Calculated properties

| Crystal | Space group | Case | Theory | Remark | Result |
|---|---|---|---|---|---|
| SiC | #186 | 6H polytype, in tension along [10-10], other stresses relaxed | r2SCAN meta-GGA | - | true tensile stress (at 15% tensile strain) 51.6 GPa; true tensile stress (at 17.5% tensile strain) 52.7 GPa; true tensile stress (at 18.8% tensile strain) 51.5 GPa; true tensile stress (at 20% tensile strain) 49.0 GPa |
| hydroxylated β-Ga2O3(010), with 5.8 terminal OH and 5.8 bridging OH per nm² | - | reaction O-GaEt2* + O3 → O-GaEt(OOOEt)* (oxidant's insertion; following O-H* + GaEt3 → O-GaEt2* + C2H6; the grafted Ga is bonded to one O and one OH of the surface), 1.37 nm² cell | RPBE//r²SCAN+rVV10 | not checked against measurements | reaction energy (from the separated reactants to the product) -2.41 eV |
| α-cristobalite SiO2(101) slab with 4.9 single Si–OH groups per square nanometer of surface | - | reaction O-SnI3* + H2O → O-SnI2(OH)* + HI (co-reactant's ligand exchange; following O-H* + SnI4 → O-SnI3* + HI; the grafted Sn is bonded to one O of the surface), 1.63 nm² cell | transition-state theory on HSE06-D3(BJ)//r²SCAN+rVV10 with a ωB97M-V cluster correction | r2SCAN+rVV10 missed its lab check on barriers; the products lie above the transition state; the saddle may be that of another motion | log10 of the rate of crossing the barrier in s⁻¹ (from the gas at 1 Torr, per free site, 100 °C) -5.3; log10 of the rate of crossing the barrier in s⁻¹ (from the gas at 1 Torr, per free site, 200 °C) -4.2; log10 of the rate of crossing the barrier in s⁻¹ (from the gas at 1 Torr, per free site, 300 °C) -3.4; log10 of the rate of crossing the barrier in s⁻¹ (from the gas at 1 Torr, per free site, 400 °C) -2.8; log10 of the rate constant of crossing the barrier in s⁻¹ (from the adsorbed state, 100 °C) -3.6; log10 of the rate constant of crossing the barrier in s⁻¹ (from the adsorbed state, 200 °C) -0.4 |
| zinc-blende GaAs | F-43m | B on Ga's site next to a vacancy of As, charge 0, spin 1/2, about Cs symmetry, nucleus: Ga with 3 As at 2.50 to 2.62 Å and 1 Ga at 2.86 Å, 4.15 Å from the atom with the most spin, mean of 2 alike | r²SCAN on HSE06 geometries | this charge is never the stable one | net spin on the atom (in its Voronoi cell) 0.010 electrons |
| decomposition of surface-bound Mo(CH2CHCHCH2)3 to surface-bound Mo(CH2CHCHCH2)2(CH2CHCHCH) and H on Mo(110) with 1.7 coadsorbed CH2CHCHCH2 per nm² | - | 1.75 nm² cell | harmonic transition-state theory on RPBE//rev-vdW-DF2 | may be too fast, as any rise to the separated fragments isn't counted | log10 of the forward rate constant in s⁻¹ (200 °C) 11.9; log10 of the forward rate constant in s⁻¹ (300 °C) 12.2; log10 of the forward rate constant in s⁻¹ (400 °C) 12.3 |
| clean (0001) surface of cobalt | - | C atom (in C2H6In; bonded to 3 H and In; one of 2 alike) of the adsorbed product of the step InMe3 → InMe2* + Me*, coverage 1.19 per nm² | PBEsol ΔSCF on r²SCAN+rVV10 geometries | not checked against measurements; the product may have lower forms | core-level C 1s binding-energy shift (relative to C bonded to 3 H and In in gaseous InMe3, after adding the adsorbate-free surface's work function) -1.33 eV |
| InGaZnO4 | #10 | Zn-site Li complexed with O-site N (Li_Zn–N_O), with its cations ordered, on the O site with 2 Ga + 2 Zn neighbours at a mean 2.03 Å, net spin 1 μB at charge -1 and 0 μB at charge -2 | r2SCAN meta-GGA | the pair isn't bound at some charges; one charge would lose its carrier to a band; such energies were too low in their lab check | vertical photoionization energy (electron release from charge -2) 1.19 eV; vertical emission energy if radiative (hole capture at charge -2) 0.60 eV |
| gaseous WO | - | name: tungsten monoxide | G0W0@ωB97X-D3(BJ)//ωB97X-D3(BJ) | not checked against measurements; a ground state's spin is unsure | binding energy of occupied level 1 (counted from the highest, with levels of like energy grouped) 7.6 eV; binding energy of occupied level 2 (counted from the highest, with levels of like energy grouped) 8.9 eV; binding energy of occupied level 3 (counted from the highest, with levels of like energy grouped) 9.1 eV; binding energy of occupied level 4 (counted from the highest, with levels of like energy grouped) 13.8 eV; binding energy of occupied level 5 (counted from the highest, with levels of like energy grouped) 14.1 eV; binding energy of occupied level 6 (counted from the highest, with levels of like energy grouped) 28.8 eV |